Compound  Symmetry  Case  Theory  Result
MoPt2-type Ni2V  -  -1% uniaxial strain along [100]  r²SCAN  longest Ni–X distance (X = first-shell neighbor) 2.535 Å; mean lateral strain ε_lat 0.321 %
orthorhombic NiCoFe2  No. 47  -  GGA-PBEsol  longest Ni–X distance (X = first-shell neighbor) 2.497 Å
Fe7Ni  C2/m  -0.8% uniaxial strain along [100]  GGA-PBE  longest Ni–X distance (X = first-shell neighbor) 2.483 Å; mean lateral strain ε_lat 0.198 %
monoclinic Ni2CoRuSi8  No. 10  -1.2% biaxial strain in the (001) plane  GGA-PBE  longest Ni–X distance (X = first-shell neighbor) 2.404 Å; relative change in the (001) interplanar spacing 1.260 %
orthorhombic NiFe4  No. 69  -0.5% biaxial strain in the (001) plane  LDA  longest Ni–X distance (X = first-shell neighbor) 2.376 Å; relative change in the (001) interplanar spacing 0.402 %
orthorhombic Ni9PtFeMn  No. 38  +1.5% uniaxial strain along [100]  GGA-PBEsol  longest Ni–X distance (X = first-shell neighbor) 2.579 Å
orthorhombic Ni7Pt2Fe2Mn  No. 47  +1% uniaxial strain along [001]  GGA-PBE  longest Ni–X distance (X = first-shell neighbor) 2.660 Å; mean lateral strain ε_lat -0.362 %
TaNi3  Pmmn  -3.6% uniaxial strain along [001]  GGA-PBEsol  longest Ni–X distance (X = first-shell neighbor) 2.593 Å; mean lateral strain ε_lat 1.201 %
orthorhombic Al2Ni2CoTi  No. 38  at 8 GPa  r²SCAN  longest Ni–X distance (X = first-shell neighbor) 3.013 Å; change in cell volume -4.199 %
orthorhombic Ni3Ru7  No. 38  +0.8% biaxial strain in the (100) plane  GGA-PBE  longest Ni–X distance (X = first-shell neighbor) 2.712 Å; relative change in the (100) interplanar spacing -0.464 %
orthorhombic NiPdSi2  No. 31  -1.5% uniaxial strain along [010]  GGA-PBE  longest Ni–X distance (X = first-shell neighbor) 2.829 Å; mean lateral strain ε_lat 0.489 %
orthorhombic NiPt2Co  No. 47  +3% biaxial strain in the (100) plane  GGA-PBEsol  longest Ni–X distance (X = first-shell neighbor) 2.748 Å; relative change in the (100) interplanar spacing -1.725 %
CoNi4Si10  Immm  -  GGA-PBEsol  longest Ni–X distance (X = first-shell neighbor) 2.345 Å
monoclinic Ni2PdIrSi4  No. 6  +2% biaxial strain in the (010) plane  GGA-PBEsol  longest Ni–X distance (X = first-shell neighbor) 2.836 Å; relative change in the (010) interplanar spacing -3.070 %
orthorhombic Ni2PbO3  No. 65  at 4 GPa  r²SCAN  longest Ni–X distance (X = first-shell neighbor) 1.883 Å; change in cell volume -3.956 %
monoclinic Sn2Ni3Au2  No. 12  +0.75% uniaxial strain along [001]  GGA-PBE  longest Ni–X distance (X = first-shell neighbor) 2.714 Å; mean lateral strain ε_lat -0.339 %
E-phase NiTiSi  -  +3% biaxial strain in the (100) plane  GGA-PBE  longest Ni–X distance (X = first-shell neighbor) 2.894 Å; relative change in the (100) interplanar spacing -2.177 %
monoclinic NiCoSi2  No. 4  +2% uniaxial strain along [001]  GGA-PBE  longest Ni–X distance (X = first-shell neighbor) 2.808 Å; mean lateral strain ε_lat -0.642 %
orthorhombic Ni2GeSi  No. 25  +0.8% uniaxial strain along [001]  GGA-PBEsol  longest Ni–X distance (X = first-shell neighbor) 2.701 Å; mean lateral strain ε_lat -0.241 %
monoclinic FeNi  No. 12  +1.6% uniaxial strain along [001]  GGA-PBE  longest Ni–X distance (X = first-shell neighbor) 2.585 Å; mean lateral strain ε_lat -0.435 %
Pt2Ni3Cu5  C2/m  -1.5% uniaxial strain along [100]  GGA-PBE  longest Ni–X distance (X = first-shell neighbor) 2.651 Å; mean lateral strain ε_lat 0.487 %
orthorhombic Ni3GeSi2  No. 25  -1% biaxial strain in the (001) plane  GGA-PBE  longest Ni–X distance (X = first-shell neighbor) 2.711 Å; relative change in the (001) interplanar spacing 0.587 %
monoclinic NiPt7Ge2Si6  No. 6  +1.6% uniaxial strain along [100]  LDA  longest Ni–X distance (X = first-shell neighbor) 2.860 Å; mean lateral strain ε_lat -0.512 %
monoclinic Al4Ni3  No. 12  -0.8% uniaxial strain along [100]  GGA-PBEsol  longest Ni–X distance (X = first-shell neighbor) 2.493 Å; mean lateral strain ε_lat 0.314 %